When Ra4Sn (P4/nbm, no. 125) is calculated with r2SCAN, the spontaneous magnetization is 0.00 T.
We ran r2SCAN on Rb4Zn6Ga4SnBi12 (I-43m, no. 217) (no spin) and found that its average volume per atom is 31.3 Å³/atom.